Computed values

1. NbAl$_{8}$ (C2/m), middle dopant–dopant configuration: vdW-DF3-opt1 (remark: doubtful: it includes the strain energy of another functional's geometry) pair interaction energy E$_{int}$ (negative values indicate attraction) -0.020 eV
2. NaMg$_{7}$C$_{12}$ (P1), middle dopant–dopant configuration: mBEEF (remark: doubtful: it includes the strain energy of another functional's geometry) pair interaction energy E$_{int}$ (negative values indicate attraction) 0.078 eV
3. NaZn$_{7}$O$_{8}$ (P$\bar{4}$m2), dopants far apart: SCAN+rVV10 (remark: doubtful: it includes the strain energy of another functional's geometry) pair interaction energy E$_{int}$ (negative values indicate attraction) 0.230 eV
4. Mg$_{7}$CdRh$_{4}$ (C2/m), dopants close together: PET-OMAD-S (machine-learned potential) pair interaction energy E$_{int}$ (negative values indicate attraction) 0.019 eV
5. Y$_{6}$Pd$_{3}$In$_{22}$Sn$_{2}$ (P1), dopants close together: PET-MAD-S 1.6 (machine-learned potential) pair interaction energy E$_{int}$ (negative values indicate attraction) 0.094 eV
6. InSn$_{5}$O$_{3}$F$_{3}$Br$_{3}$ (P1), dopants close together: r2SCAN (remark: doubtful: it includes the strain energy of another functional's geometry) pair interaction energy E$_{int}$ (negative values indicate attraction) -0.606 eV
7. Ta5CdS12 (P3), far pair: r2SCAN (remark: doubtful: it includes the strain energy of another functional's geometry) pair interaction energy E$_{int}$ (negative values indicate attraction) -1.171 eV
8. Pt4In7Fe (Immm), close pair: PET-OMat-S (machine-learned potential) pair interaction energy E$_{int}$ (negative values indicate attraction) -0.005 eV
9. Ni$_{7}$SiAl$_{8}$ (Fd$\bar{3}$m), dopants far apart: LDA (remark: doubtful: it includes the strain energy of another functional's geometry) pair interaction energy E$_{int}$ (negative values indicate attraction) 0.406 eV
10. MgZn$_{3}$Sn$_{2}$SO$_{7}$ (Cm), dopants close together: HSE06 (remark: doubtful: the reference from which the result counts may be unsound) pair interaction energy E$_{int}$ (negative values indicate attraction) -0.173 eV
11. Fe$_{25}$Ir$_{2}$ (I4/mmm), middle dopant–dopant configuration: r2SCAN (remark: doubtful: it includes the strain energy of another functional's geometry) pair interaction energy E$_{int}$ (negative values indicate attraction) 11.11 eV
12. Ge$_{23}$Se (P1), dopants close together: LDA (remark: doubtful: it includes the strain energy of another functional's geometry) pair interaction energy E$_{int}$ (negative values indicate attraction) -0.691 eV
13. CaSb$_{7}$Te$_{6}$ (R3m), dopants far apart: SOGGA (remark: doubtful: it includes the strain energy of another functional's geometry) pair interaction energy E$_{int}$ (negative values indicate attraction) 1.756 eV
14. Hf4Zn5GaAl6 (Cm), close pair: r²SCAN+SOC (remark: doubtful: it includes the strain energy of another functional's geometry) pair interaction energy E$_{int}$ (negative values indicate attraction) 0.051 eV
15. Ga4Al4ON7 (R3m), middle pair: optB88-vdW (remark: doubtful: it includes the strain energy of another functional's geometry) pair interaction energy E$_{int}$ (negative values indicate attraction) 0.434 eV
16. Rh$_{4}$LiSn$_{7}$ (Imma), dopants far apart: MACE-MPA-0 (machine-learned potential) (remark: doubtful: the cell, or its vacuum, may be too small for this result) pair interaction energy E$_{int}$ (negative values indicate attraction) 0.188 eV
17. Bi$_{2}$CN$_{17}$ (P1), dopants close together: r²SCAN+D4 (remark: doubtful: it includes the strain energy of another functional's geometry) pair interaction energy E$_{int}$ (negative values indicate attraction) -1.575 eV
18. Ta$_{5}$MoMn$_{2}$Ga$_{4}$C$_{4}$ (P3m1), middle dopant–dopant configuration: HSE06 (remark: doubtful: it includes the strain energy of another functional's geometry) pair interaction energy E$_{int}$ (negative values indicate attraction) 0.169 eV
19. Mg$_{5}$InY$_{8}$Ga$_{2}$ (P4/mmm), middle dopant–dopant configuration: TM (remark: doubtful: it includes the strain energy of another functional's geometry) pair interaction energy E$_{int}$ (negative values indicate attraction) 0.029 eV
20. Li$_{10}$Ga$_{2}$SeS$_{7}$ (P$\bar{1}$), middle dopant–dopant configuration: r²SCAN+SOC (remark: doubtful: it includes the strain energy of another functional's geometry) pair interaction energy E$_{int}$ (negative values indicate attraction) -0.009 eV
21. CoPt$_{3}$Ni$_{2}$Al$_{5}$Cd (P1), dopants far apart: r²SCAN+rVV10 (remark: not the ground state; doubtful: it includes the strain energy of another functional's geometry) pair interaction energy E$_{int}$ (negative values indicate attraction) 0.051 eV
22. Pd$_{7}$SiAl$_{8}$ (Fd$\bar{3}$m), dopants far apart: PET-MAD-S 1.6 (machine-learned potential) pair interaction energy E$_{int}$ (negative values indicate attraction) 0.268 eV
23. Ti$_{2}$Ir$_{13}$Rh (Cm), dopants close together: HSE06 (remark: doubtful: it includes the strain energy of another functional's geometry) pair interaction energy E$_{int}$ (negative values indicate attraction) 0.016 eV
24. Be$_{7}$FeCu$_{8}$ (I4/mmm), dopants close together: LDA (remark: doubtful: it includes the strain energy of another functional's geometry) pair interaction energy E$_{int}$ (negative values indicate attraction) -0.383 eV
25. Mn7FeAl8 (I4/mmm), close pair: PBEsol (remark: doubtful: the cells may differ in a second way, such as a distortion that only some of them made, so their differences needn't come from the stated change) pair interaction energy E$_{int}$ (negative values indicate attraction) -0.026 eV
26. Ti$_{5}$MoSe$_{8}$ (P$\bar{1}$), dopants close together: GFN1-xTB (tight binding) (remark: doubtful: it includes the strain energy of another functional's geometry) pair interaction energy E$_{int}$ (negative values indicate attraction) -0.109 eV
27. HfNb5Mn4Ru2 (Imm2), middle pair: LDA (remark: doubtful: it includes the strain energy of another functional's geometry) pair interaction energy E$_{int}$ (negative values indicate attraction) -0.261 eV
28. Hf$_{15}$B$_{3}$C$_{2}$N$_{10}$ (Cm), dopants far apart: r²SCAN+SOC (remark: doubtful: it includes the strain energy of another functional's geometry) pair interaction energy E$_{int}$ (negative values indicate attraction) 0.025 eV
29. Bi$_{8}$Se$_{5}$Cl (Cm), dopants close together: HSE06+D3(BJ) (remark: doubtful: it includes the strain energy of another functional's geometry) pair interaction energy E$_{int}$ (negative values indicate attraction) -0.053 eV
30. ScTa$_{5}$Nb$_{10}$C$_{8}$ (Pm), dopants close together: PBEsol (remark: doubtful) pair interaction energy E$_{int}$ (negative values indicate attraction) 0.064 eV
31. La$_{3}$Pd$_{3}$Ag$_{3}$Al$_{5}$Ga (P1), middle dopant–dopant configuration: HSE06 (remark: doubtful: it includes the strain energy of another functional's geometry) pair interaction energy E$_{int}$ (negative values indicate attraction) -0.052 eV
32. Ti$_{3}$Sn$_{12}$S$_{15}$P$_{2}$Se$_{13}$ (Cm), dopants far apart: r²SCAN+D3(BJ)-ATM (remark: doubtful: it includes the strain energy of another functional's geometry) pair interaction energy E$_{int}$ (negative values indicate attraction) -0.142 eV